DFT results

crystal & symmetry & case & functional & remark & result \\
\hline
RuRhSr$_{2}$O$_{6}$ & R$\bar{3}$ & (10$\bar{1}$4) surface, top layer half a layer of O, then half a layer of O and Sr$_{2}$RhRuO$_{2}$ & DFT-r2SCAN & - & vacuum work function 5.11 eV \\
phase III TlNO$_{3}$ & - & (010) surface, top layer half a layer of Tl, then O, N$_{2}$O$_{4}$, O, 2 Tl and O & DFT-r2SCAN & - & calculated surface band gap 3.35 eV \\
HfZrO4 & Pc & Al on Hf's site next to Ga on Hf's site, an ordered alloy & PBE0 & - & pairing energy (Al$_{\mathrm{Hf}}^{-}$ + Ga$_{\mathrm{Hf}}^{-}$ ⇌ (Al$_{\mathrm{Hf}}$-Ga$_{\mathrm{Hf}}$)$^{2-}$, energy released on pairing) 0.14 eV \\
Ruddlesden–Popper Hf$_{2}$Ba$_{3}$S$_{7}$ & I4/mmm & (101) surface, top layer half a layer of Ba, then S & r²SCAN+rVV10 & - & surface energy 0.67 J/m2 \\
RhMnAs$_{2}$ & Pmc2$_{1}$ & (010) surface, top layer As, then Rh and, on the other side, top layer As, then Mn & DFT-r2SCAN & - & averaged surface energy E$_{surf}$ 0.86 J/m2; tensile surface stress averaged over both faces and all in-plane directions 1.0 N/m \\
Zn$_{5}$Zr$_{4}$Hf & P4/mmm & (001) surface, top layer Zn, then Zr, Zn, Zr, Zn and Hf and, on the other side, top layer Zr, then Zn, Zr, Zn and Hf & DFT-r2SCAN & - & averaged surface energy E$_{surf}$ 2.03 J/m2; tensile surface stress averaged over both faces and all in-plane directions 3.0 N/m \\
RhMgF$_{6}$ & R$\bar{3}$ & (10$\bar{1}$1) surface, top layer half a layer of Mg, then F & DFT-r2SCAN & - & surface energy 0.64 J/m2 \\
Aurivillius-phase Nb$_{2}$Bi$_{2}$SrO$_{9}$ & Cmc2$_{1}$ & Bi monovacancy, under the most favorable growth conditions for the defect & r²SCAN with HSE06 band edges & - & defect formation enthalpy with the Fermi energy at midgap 3.03 eV \\
Ti$_{7}$HfN$_{8}$ & Fm$\bar{3}$m & dilute substitutional O on the N site & DFT-r2SCAN & - & ΔH$_{sol}$ at saturation 0.57 eV; change in volume on solute incorporation 1.2 Å³ per solute atom \\
beta-BeO & - & Be interstitial & r²SCAN with HSE06 band edges & further charges may be stable & ε(+/2+) − E$_{v}$ 6.73 eV; E$_{c}$ − ε(+/2+) 2.40 eV; ε(0/+) − E$_{v}$ 6.92 eV; E$_{c}$ − ε(0/+) 2.22 eV; ε(2−/0) − E$_{v}$ 7.84 eV; E$_{c}$ − ε(2−/0) 1.30 eV \\
ZnSnSbAs & Cc & O on As's site & r²SCAN+rVV10 with HSE06 band edges & - & ε(0/+) − E$_{v}$ 0.09 eV; E$_{c}$ − ε(0/+) 0.43 eV; ε(−/0) − E$_{v}$ 0.09 eV; E$_{c}$ − ε(−/0) 0.43 eV \\
1T-VS2 & P-3m1 & (0001) surface, ending in S over V & r²SCAN+rVV10 & - & vertical relaxation of surface sulfur (negative towards the centre of the slab) 0.01 Å \\
CdCu$_{2}$SiTeSe$_{3}$ & Cm & substitutional Mg on the Cu site, under the most favorable growth conditions for the defect & r²SCAN with HSE06 band edges & - & ΔE$_{f}$(q = +1) with the Fermi energy at the VBM 0.11 eV; ΔE$_{f}$(q = 0) with the Fermi energy at the VBM 1.47 eV \\
CuNiBa$_{2}$P$_{2}$ & P$\bar{6}$m2 & neutral Ba monovacancy, μ_Ba at the Ba-rich limit & DFT-r2SCAN & - & unrelaxed defect formation energy 3.69 eV \\
PtNbB & Cmcm & (100) surface, top layer PtNbB, then PtNbB & DFT-r2SCAN & - & surface energy 2.98 J/m2 \\
CsCl-type RhHo & - & (100) surface, top layer half a layer of Ho, then Rh & DFT-r2SCAN & - & vertical relaxation of surface holmium (negative towards the centre of the slab) -0.25 Å \\
Hf$_{4}$Ba$_{5}$S$_{13}$ & I4/mmm & - & r²SCAN+rVV10 & - & E$_{hull}$ 14 meV atom⁻¹; cohesive energy per atom 5.72 eV atom⁻¹; ρ$_{calc}$ 5.39 g/cm^3; spin-orbit-corrected formation energy per atom -2.179 eV atom⁻¹ \\
breyite (CaSiO$_{3}$) & - & substitutional Cl on the O site, 2i Wyckoff site with reduced coordinates (0.41, 0.38, 0.41) & DFT-HSE06 & - & ε(−/+) − E$_{v}$ 4.75 eV; E$_{c}$ − ε(−/+) 1.85 eV \\
Zr3SnO8 & P-43m & (100) surface, ending in 2 O over ZrSn, from the bulk band edges & DFT-r2SCAN & - & ionization potential (IP) 7.87 eV \\
Ir$_{6}$MnW & P4/mmm & (201) surface, top layer Ir6MnW, then Ir6MnW & DFT-r2SCAN & - & surface energy 2.67 J/m2 \\
pyrochlore Hf$_{2}$La$_{2}$O$_{7}$ & Fd$\bar{3}$m & La monovacancy, under the most favorable growth conditions for the defect & r²SCAN with HSE06 band edges & - & defect formation enthalpy with the Fermi energy at midgap -0.40 eV \\
Au$_{2}$MgF$_{8}$ & P2$_{1}$/c & F monovacancy, Wyckoff position 4e (0.43, 0.7, 0.28), at the chemical potential limit most favorable to the defect & r²SCAN with HSE06 band edges & - & ΔE$_{f}$(q = +1) with the Fermi energy at the VBM -0.36 eV; ΔE$_{f}$(q = 0) with the Fermi energy at the VBM 1.05 eV; ΔE$_{f}$(q = -1) with the Fermi energy at the VBM 4.75 eV \\
CuYO$_{3}$ & Pbcm & (010) surface, top layer YO$_{2}$, then Cu, from the bulk band edges & DFT-r2SCAN & - & ionization potential (IP) 6.17 eV \\
A15 Mo$_{3}$Ge & - & magnesium dissolved at low concentration & DFT-r2SCAN & it replaces Ge; with a chemical potential of -0.62 eV for the replaced atom & impurity solution energy relative to its pure element 0.64 eV \\